Simulation summary

Pb4SnTe5 (I4/mmm) by MACE-MPA-0 (machine-learned potential) → single-crystal elastic constant C44 12.34 GPa, VRH Poisson's ratio 0.273, polycrystalline longitudinal sound velocity 2.945 km s⁻¹, polycrystalline transverse sound velocity 1.645 km s⁻¹, θ$_{D}$^el 166.9 K
Ta$_{4}$HfSb$_{4}$ (No. 87) by PET-MAD-S 1.6 (machine-learned potential) → single-crystal elastic constant C44 71.31 GPa, highest phonon frequency at q = 0 for the cell used in the calculation 209.2 cm⁻¹, mixing energy relative to Hf$_{5}$Sb$_{4}$ and Ta$_{5}$Sb$_{4}$ in the I4/m structure 45.08 meV/atom, VRH Poisson's ratio 0.282, polycrystalline longitudinal sound velocity 4.071 km s⁻¹, polycrystalline transverse sound velocity 2.243 km s⁻¹
CoAu2AgIn (P3m1) by PET-OMat-S (machine-learned potential) → single-crystal elastic constant C44 24.08 GPa, VRH Poisson's ratio 0.418, polycrystalline longitudinal sound velocity 3.064 km s⁻¹, polycrystalline transverse sound velocity 1.150 km s⁻¹, θ$_{D}$^el 145.4 K
BaNiO2 (barium nickel oxide) (P3121, trigonal) by rigid-ion Morse (force field) → single-crystal elastic constant C44 33.88 GPa, highest phonon frequency at q = 0 for the cell used in the calculation 700.3 cm⁻¹, VRH Poisson's ratio 0.335, polycrystalline longitudinal sound velocity 4.500 km s⁻¹, polycrystalline transverse sound velocity 2.244 km s⁻¹, θ$_{D}$^el 290.1 K
InPd$_{7}$Sb$_{2}$ (No. 139) by PET-MAD-S 1.6 (machine-learned potential) → single-crystal elastic constant C44 58.45 GPa, VRH Poisson's ratio 0.368, polycrystalline longitudinal sound velocity 4.141 km s⁻¹, polycrystalline transverse sound velocity 1.895 km s⁻¹, θ$_{D}$^el 242.8 K
La$_{8}$As$_{5}$S$_{3}$ (No. 166) by MACE-MPA-0 (machine-learned potential) → single-crystal elastic constant C44 53.41 GPa, VRH Poisson's ratio 0.255, polycrystalline longitudinal sound velocity 4.600 km s⁻¹, polycrystalline transverse sound velocity 2.637 km s⁻¹, θ$_{D}$^el 287.1 K
CdLi$_{2}$SiSe$_{4}$ (No. 121) by PET-OMAD-S (machine-learned potential) → single-crystal elastic constant C44 15.60 GPa, VRH Poisson's ratio 0.321, polycrystalline longitudinal sound velocity 3.689 km s⁻¹, polycrystalline transverse sound velocity 1.895 km s⁻¹, θ$_{D}$^el 220.9 K
SnSc$_{6}$Mg (No. 187) by PET-OMat-S (machine-learned potential) → single-crystal elastic constant C44 37.43 GPa, highest phonon frequency at q = 0 for the cell used in the calculation 236.5 cm⁻¹, VRH Poisson's ratio 0.247, polycrystalline longitudinal sound velocity 5.250 km s⁻¹, polycrystalline transverse sound velocity 3.042 km s⁻¹, θ$_{D}$^el 351.2 K
Y$_{3}$PSb$_{2}$ (No. 139) by PET-OMAD-S (machine-learned potential) → single-crystal elastic constant C44 27.25 GPa, VRH Poisson's ratio 0.251, polycrystalline longitudinal sound velocity 4.670 km s⁻¹, polycrystalline transverse sound velocity 2.692 km s⁻¹, θ$_{D}$^el 299.0 K
Sc5Ru4In (P4/mmm) by PET-MAD-S 1.6 (machine-learned potential) → single-crystal elastic constant C44 44.73 GPa, VRH Poisson's ratio 0.286, polycrystalline longitudinal sound velocity 4.986 km s⁻¹, polycrystalline transverse sound velocity 2.729 km s⁻¹, θ$_{D}$^el 348.8 K
Ga$_{2}$SiSe (No. 122) by r2SCAN meta-GGA → single-crystal elastic constant C44 47.63 GPa, VRH Poisson's ratio 0.252, polycrystalline longitudinal sound velocity 5.111 km s⁻¹, polycrystalline transverse sound velocity 2.942 km s⁻¹, θ$_{D}$^el 341.2 K, reciprocal of the direction-averaged inverse hole effective mass 0.203 m₀
ZrSc$_{2}$Mg$_{2}$ (No. 139) by PET-OMAD-S (machine-learned potential) → single-crystal elastic constant C44 42.50 GPa, VRH Poisson's ratio 0.272, polycrystalline longitudinal sound velocity 4.886 km s⁻¹, polycrystalline transverse sound velocity 2.733 km s⁻¹, θ$_{D}$^el 319.6 K
ZnPt$_{5}$Co$_{4}$ (No. 123) by MACE-MPA-0 (machine-learned potential) → single-crystal elastic constant C44 117.1 GPa, VRH Poisson's ratio 0.312
Tl$_{2}$PdBr$_{2}$Cl$_{4}$ (No. 139) by PET-MAD-S 1.6 (machine-learned potential) → single-crystal elastic constant C44 11.22 GPa, VRH Poisson's ratio 0.289, polycrystalline longitudinal sound velocity 2.310 km s⁻¹, polycrystalline transverse sound velocity 1.259 km s⁻¹, θ$_{D}$^el 138.5 K
Cu15In4 (P4/mmm) by PET-MAD-S 1.6 (machine-learned potential) → single-crystal elastic constant C44 55.12 GPa, VRH Poisson's ratio 0.355
Sn$_{2}$Zr$_{6}$Ge (No. 189) by SevenNet-0 (machine-learned potential) → single-crystal elastic constant C44 21.30 GPa, highest phonon frequency at q = 0 for the cell used in the calculation 229.1 cm⁻¹, VRH Poisson's ratio 0.409, polycrystalline longitudinal sound velocity 4.267 km s⁻¹, polycrystalline transverse sound velocity 1.675 km s⁻¹, θ$_{D}$^el 200.4 K
Bi$_{2}$Ni$_{2}$HfMg (No. 122) by DFT (PBEsol) → single-crystal elastic constant C44 51.84 GPa, VRH Poisson's ratio 0.266, polycrystalline longitudinal sound velocity 4.045 km s⁻¹, polycrystalline transverse sound velocity 2.285 km s⁻¹, θ$_{D}$^el 280.6 K
NaKRbSb (No. 164) by MACE-MPA-0 (machine-learned potential) → single-crystal elastic constant C44 7.38 GPa, VRH Poisson's ratio 0.226, polycrystalline longitudinal sound velocity 2.928 km s⁻¹, polycrystalline transverse sound velocity 1.742 km s⁻¹, θ$_{D}$^el 167.2 K
NbZr$_{4}$C$_{5}$ (No. 166) by PET-OMAD-S (machine-learned potential) → single-crystal elastic constant C44 179.7 GPa, VRH Poisson's ratio 0.226
Ir$_{5}$Ti$_{4}$Sc (No. 123) by PET-OMAD-S (machine-learned potential) → single-crystal elastic constant C44 81.55 GPa, VRH Poisson's ratio 0.329, polycrystalline longitudinal sound velocity 4.859 km s⁻¹, polycrystalline transverse sound velocity 2.456 km s⁻¹, θ$_{D}$^el 332.8 K
YHBrI (No. 164) by SevenNet-0+D3(BJ) (machine-learned potential) → single-crystal elastic constant C44 3.70 GPa, VRH Poisson's ratio 0.303
CaZnAsCl (R-3m) by PET-OMAD-S+D3(BJ) (machine-learned potential) → single-crystal elastic constant C44 21.91 GPa, VRH Poisson's ratio 0.252
Ca2AuGa (Fm-3m) by DFT (PBEsol) → single-crystal elastic constant C44 38.07 GPa, VRH Poisson's ratio 0.290, polycrystalline longitudinal sound velocity 3.650 km s⁻¹, polycrystalline transverse sound velocity 1.983 km s⁻¹, θ$_{D}$^el 231.2 K
Al$_{4}$AgCu$_{3}$O$_{8}$ (No. 166) by DFT (PBEsol) → single-crystal elastic constant C44 34.99 GPa, highest phonon frequency at q = 0 for the cell used in the calculation 744.2 cm⁻¹, mixing energy relative to CuAlO$_{2}$ and AgAlO$_{2}$ in the R-3m structure 11.59 meV/atom, VRH Poisson's ratio 0.308, polycrystalline longitudinal sound velocity 7.201 km s⁻¹, polycrystalline transverse sound velocity 3.791 km s⁻¹